Simulation summary

When a neutral missing Ge atom (V(Ge)) (site 1 of 3) in triclinic Sn7Ge3Si4 in P1 (42 atoms per supercell) is calculated with PBEsol (remark: doubtful: a label or description may not fit the structure that was computed), the density of states N(E) averaged over approximately EF ± 0.4 eV is 0.251 states/eV per atom. When Sn-site Mg (Mg(Sn)) in trigonal SnGeSi10 in P3m1 (1 out of 4) is calculated with HSE06, the calculated highest occupied to lowest unoccupied eigenvalue gap is 0.000 eV. We ran HSE06+D3(BJ) on monoclinic Mo3VSe7Te in Cm and found that its calculated bandgap energy is 0.00 eV. We ran r²SCAN on Pt-site Ir (Ir(Pt)) (next to 3 Pd and 9 Pt) in hexagonal Pt6Pd2Cu in P-6m2 (dopant: Ir, 4.17%) and found that its a-axis lattice constant is 2.722 angstrom, its c is 21.01 angstrom, its mean dopant-site bond length (CN = 12) is 2.771 angstrom and its change in cell volume per atom is -0.276 %. We ran r²SCAN on hexagonal BaCaAs2 in P-6m2 and found that its atomic volume is 31.6 Å^3/atom. When tetragonal Sc4CS3 in I4/mmm is calculated with LDA, the calculated bandgap energy is 0.00 eV. We ran HSE06 on the (100) facet of monoclinic V9W in P21/m (film thickness 14.0 Å) (remark: doubtful: it includes the strain energy of another functional's geometry) and found that its γ_surf is 2.98 J/m². When tetragonal Ta4FeCu in P4/mcc is calculated with PBEsol+DMFT, the max. long-lived d moment (PM state) is 0.308 μ_B and the largest instantaneous d-shell moment m_inst is 1.748 μ_B.